Calculated properties

Task: estimate the RPBE result for isolated Ti(ads) at step B (triangular microfacet) of Rh(111) (remark: the same calculation in r2SCAN+rVV10 missed its lab check on barriers).
Answer: migration barrier on the upper terrace, by hopping 0.270 eV, edge-diffusion activation barrier at the lower step edge (hop mechanism) 0.125 eV, downhill hopping barrier across the step, from the upper edge 0.754 eV, saddle-point energy for hopping down the step relative to the terrace-diffusion saddle point 0.611 eV, energy barrier for an adatom at the upper step edge to descend by exchange with a step-edge atom 0.206 eV and E_ES (exchange), descent saddle relative to terrace saddle 0.064 eV

Q: What does RPBE give for isolated Mn(ads) at step B (triangular microfacet) of Pd(111) (remark: the same calculation in r2SCAN+rVV10 missed its lab check on barriers; the slab's magnetism may be an artefact)?
A: The migration barrier on the upper terrace, by hopping is 0.108 eV, the edge-diffusion activation barrier at the lower step edge (hop mechanism) is 0.269 eV, the downhill hopping barrier across the step, from the upper edge is 0.580 eV, the saddle-point energy for hopping down the step relative to the terrace-diffusion saddle point is 0.527 eV, the energy barrier for an adatom at the upper step edge to descend by exchange with a step-edge atom is 0.180 eV and the E_ES (exchange), descent saddle relative to terrace saddle is 0.127 eV.

Q: What does PBEsol give for a single Al adatom at an A-type step on Al(111) with In in every other edge site (remark: the same calculation in r2SCAN+rVV10 missed its lab check on barriers; the adatom is metastable, as it's lower once it enters or rearranges the surface; the added element's arrangement is assumed)?
A: The migration barrier on the upper terrace, by hopping is 0.047 eV, the edge-diffusion activation barrier at the lower step edge (hop mechanism) is 0.300 eV, the downhill hopping barrier across the step, from the upper edge is 0.603 eV, the saddle-point energy for hopping down the step relative to the terrace-diffusion saddle point is 0.561 eV, the energy barrier for an adatom at the upper step edge to descend by exchange with a step-edge atom is 0.077 eV and the E_ES (exchange), descent saddle relative to terrace saddle is 0.034 eV.

Q: What does r²SCAN+rVV10 give for isolated Sn(ads) at step B (triangular microfacet) of Ir(111) (remark: this method missed its lab check on barriers; the program warned about an electronic state)?
A: The migration barrier on the upper terrace, by hopping is 0.155 eV, the edge-diffusion activation barrier at the lower step edge (hop mechanism) is 0.463 eV, the downhill hopping barrier across the step, from the upper edge is 0.422 eV and the saddle-point energy for hopping down the step relative to the terrace-diffusion saddle point is 0.198 eV.